DFT results

1. a Si vacancy near the interface of SiO2 on the polar faces of 4H-SiC (model 3), 3.2 Å into the 4H-SiC from interface 1, the Si face, (0001), of 4H-SiC against SiO2, at a site bonded to 4 C: DFT-HSE06 (remark: one site in one model; the defect moves or rebonds away from this site; a broken-symmetry spin state; this method missed its lab check) (+1/0) charge transition level above the VBM of 4H-SiC 1.79 eV, +1/0 defect level measured down from the conduction-band bottom of 4H-SiC 1.34 eV, (+1/0) charge transition level above the a-SiO<sub>2</sub> VBM 4.27 eV, E<sub>c</sub> − E(+1/0), amorphous SiO<sub>2</sub> 3.20 eV, (0/-1) charge transition level above the VBM of 4H-SiC 1.85 eV, 0/-1 defect level measured down from the conduction-band bottom of 4H-SiC 1.29 eV